Simulation summary

formula  symmetry  case  theory  result
MgSn$_{2}$As$_{2}$  R$\bar{3}$m, no. 166  -  SG4  mean density of states in a window of roughly ±0.2 eV centred on E$_{F}$ 0.263 states/eV per atom
Nb3Ru  Cmcm  (001) surface, 4.5 Å film  DFT-r2SCAN  mean density of states in a window of roughly ±0.2 eV centred on E$_{F}$ 1.211 states/eV per atom
(010)-oriented La$_{2}$AlSi surface  Pmc2$_{1}$, no. 26  t$_{film}$ = 12.1 Å  HISS+SOC  mean density of states in a window of roughly ±0.2 eV centred on E$_{F}$ 0.823 states/eV per atom
(001)-oriented Mg$_{4}$PdBi surface  C2/c, no. 15  t$_{film}$ = 5.3 Å  DFT-r2SCAN  mean density of states in a window of roughly ±0.2 eV centred on E$_{F}$ 0.340 states/eV per atom
(001)-oriented HfCoGe surface  Pnma, no. 62  t$_{film}$ = 3.6 Å  DFT-PBEsol  mean density of states in a window of roughly ±0.2 eV centred on E$_{F}$ 0.742 states/eV per atom
(111)-oriented Mg$_{6}$In$_{2}$N surface  Fm$\bar{3}$m, no. 225  t$_{film}$ = 15.3 Å  DFT-PBEsol  mean density of states in a window of roughly ±0.2 eV centred on E$_{F}$ 0.441 states/eV per atom
CaLaYAg  P4mm  (110) surface, 12.8 Å film  optB88-vdW  mean density of states in a window of roughly ±0.2 eV centred on E$_{F}$ 1.135 states/eV per atom
Y$_{3}$CuZn$_{2}$  P4/mmm, no. 123  -  DFT (LDA)  mean density of states in a window of roughly ±0.2 eV centred on E$_{F}$ 1.032 states/eV per atom
(110)-oriented WMo$_{2}$Co$_{2}$ surface  I4mm, no. 107  t$_{film}$ = 4.4 Å  DFT-HSE06  mean density of states in a window of roughly ±0.2 eV centred on E$_{F}$ 0.529 states/eV per atom; spin polarization around the Fermi energy -21.51 %; maximum site-projected spin moment 1.818 μB
(010)-oriented LaCoC surface  P2$_{1}$/c, no. 14  t$_{film}$ = 12.5 Å  DFT-PBEsol  mean density of states in a window of roughly ±0.2 eV centred on E$_{F}$ 0.526 states/eV per atom
SnAsSe3  P63mc  sheet, 1 layer  DFT-r2SCAN  mean density of states in a window of roughly ±0.2 eV centred on E$_{F}$ 0.485 states/eV per atom
PtSi  I4/mcm, no. 140  -  MS-PBEl  mean density of states in a window of roughly ±0.2 eV centred on E$_{F}$ 0.176 states/eV per atom